SevenNet-l3i5+D3(BJ) (machine-learned potential) predicts that Al4GaInP6 [No. 156] has an atomic volume of 20.9 A^3/atom. r2SCAN meta-GGA gives Au2SbTe [No. 38] a formation enthalpy of 0.01 eV per atom.